| compound | symmetry | case | method | remark | result | experiment |
|---|---|---|---|---|---|---|
| SrCaRu<sub>2</sub>O<sub>6</sub> (strontium calcium ruthenium oxide) | C2/m | - | r2SCAN | doubtful: two programs disagree under PBEsol | length of lattice vector c 14.69 angstrom | - |
| CsRbNa2SeS | Amm2 | - | PET-MAD-S 1.6 (machine-learned potential) | - | enthalpy of formation -1.31 eV per atom | - |
| CrCo<sub>2</sub>Sn intermetallic | Fm-3m | - | PBEsol | - | lowest zone-center optical phonon frequency (negative if imaginary) 207.5 cm^-1 | - |
| Ga<sub>2</sub>HfO<sub>5</sub> (gallium hafnium oxide) | Cmcm | - | vdW-DF3-opt2 | - | conduction-band effective mass 0.35 m0 | - |
| Ti<sub>7</sub>Mo<sub>6</sub> intermetallic | R-3m | biaxial ε<sub>∥</sub> = +0.75%, (0001) plane | EAM (force field) | - | E(ε) − E(0) 1.307 meV atom⁻¹; average in-plane stress (σ<sub>xx</sub> + σ<sub>yy</sub>)/2 (tensile > 0) 1.544 GPa | - |
| Hf5Mn4Cu | P4/mmm | -1.2% uniaxial strain along [110] | HSEsol | - | calculated bandgap energy 0.00 eV | - |
| Sn<sub>2</sub>S (tin sulfide) | P6<sub>3</sub>/mmc | - | r2SCAN+SOC | - | density of electronic states g(E) within roughly 0.2 eV on either side of the Fermi level 0.357 states/eV per atom | - |
| PdFe<sub>4</sub> intermetallic | C2/m | same cell size and shape as PdNi<sub>4</sub> | PBEsol | - | density of electronic states g(E) within roughly 0.2 eV on either side of the Fermi level 1.307 states/eV per atom; spin polarisation near the Fermi level -20.00 %; maximum local spin moment 2.455 Bohr magnetons | - |
| Ni<sub>2</sub>AgCu<sub>2</sub> intermetallic | I4mm | - | PET-OMat-S (machine-learned potential) | - | bulk modulus 144 GPa | - |
| Ga5Sb2AsS3 | Pmm2 | - | PET-OMAD-S (machine-learned potential) | - | Hill shear modulus 19.06 GPa; Hill-averaged Young's modulus 48.61 GPa; Hill-averaged Poisson ratio 0.275; polycrystalline longitudinal sound velocity 3.689 km/s; polycrystalline transverse sound velocity 2.054 km/s; elastic Debye temperature θ<sub>D</sub> 231.3 K | - |
| NbRhCo4 | F-43m | spins tetrahedral | PBEsol | - | average distance from each atom to its closest neighbor 2.456 angstrom | - |
| C<sub>4</sub>H<sub>4</sub>Cl<sub>2</sub> | P-1 | 4.5 GPa | HSE06+D3 | - | calculated smallest direct gap 3.063 eV; hole effective mass (harmonic mean over directions) 1.736 m0 | - |
| C<sub>3</sub>H<sub>7</sub>PO<sub>2</sub> | P-1 | - | r2SCAN+D3(BJ) | doubtful | conduction-band effective mass 4.64 m0 | - |
| CoGe2 | C2/m | +1% biaxial strain in the (001) plane | HSE06 | - | calculated bandgap energy 0.00 eV | unstrained CoGe2 (phase not stated): band gap = 0 eV (metallic, no gap) |
| UNiP<sub>2</sub> (uranium nickel phosphide) | P4/nmm | - | PBEsol | - | bulk modulus 158 GPa | - |
| Ba2Li4Sn2SeS5Te2 | Cm | - | vdW-DF | - | hole effective mass (harmonic mean over directions) 0.855 m0 | - |
| cadmium sulfide | Cmcm | - | HSE06 | - | calculated bandgap energy 1.19 eV | CdS (P63mc): band gap = 2.42 eV (bulk) |
| Cs<sub>2</sub>KV<sub>2</sub>F<sub>9</sub> (cesium potassium vanadium fluoride) | P6<sub>3</sub>/mmc | - | PBE+U | - | maximum local spin moment 1.890 Bohr magnetons | - |
| Ga<sub>6</sub>NP<sub>3</sub>As<sub>2</sub> | Pm | - | MACE-MPA-0+D3(BJ) (machine-learned potential) | - | atomic volume 19.3 Å³/atom | - |
| Hg3Cu7 | C2/m | - | PET-MAD-S 1.6 (machine-learned potential) | - | bulk modulus 113 GPa | - |
| Ba<sub>2</sub>HfTaO<sub>6</sub> (barium hafnium tantalum oxide) | P4/mmm | biaxial ε<sub>∥</sub> = -1%, (110) plane | r2SCAN | - | calculated bandgap energy 0.00 eV | - |
| WMo<sub>3</sub>S<sub>4</sub>Se<sub>2</sub>Te<sub>2</sub> | P3m1 | - | r2SCAN+D3(BJ) | - | atomic volume 20.2 Å³/atom | - |
| P<sub>2</sub>Te<sub>2</sub>S | R-3m | - | r2SCAN+rVV10 | - | calculated bandgap energy 0.41 eV | - |
| thiourea | P2<sub>1</sub>/c | 2 GPa | r2SCAN+D3(BJ) | doubtful | hole effective mass (harmonic mean over directions) 2.384 m0 | - |
| zirconium silicon telluride | - | 2D slab | LAK | - | calculated bandgap energy 0.00 eV | - |
| MgTiAg<sub>4</sub> intermetallic | Cmmm | - | HSE06 | - | atomic volume 17.3 Å³/atom | - |
| MnFeB<sub>8</sub> (manganese iron boride) | P2/m | - | PET-OMat-S (machine-learned potential) | - | enthalpy of formation -0.22 eV per atom | - |
| Mg<sub>2</sub>Zn<sub>2</sub>SeTe<sub>3</sub> | P3m1 | - | SevenNet-0+D3(BJ) (machine-learned potential) | - | atomic volume 28.8 Å³/atom | - |
| Ca2CrO3Cl | P4/nmm | - | r2SCAN+rVV10 | without LO-TO splitting | ω<sub>max</sub>(Γ) 726 cm^-1 | - |
| C<sub>10</sub>H<sub>10</sub>Br<sub>2</sub>O<sub>2</sub> | Cc | 2 GPa | r2SCAN+rVV10 | - | calculated bandgap energy 1.71 eV | - |
| LiCd<sub>2</sub>GaS<sub>4</sub> (lithium cadmium gallium sulfide) | I-4 | same cell size and shape as LiCd<sub>2</sub>GaSe<sub>4</sub> | PBEsol | - | average distance from each atom to its closest neighbor 2.451 angstrom; mean S-site bond distance (CN = 4) 2.550 angstrom | - |
| Mg<sub>3</sub>HgZn<sub>4</sub>Se<sub>8</sub> (magnesium mercury zinc selenide) | P3m1 | (0001) biaxial strain, ε<sub>∥</sub> = -3%, ε<sub>⊥</sub> = 0 | DSH | - | calculated bandgap energy 2.03 eV | - |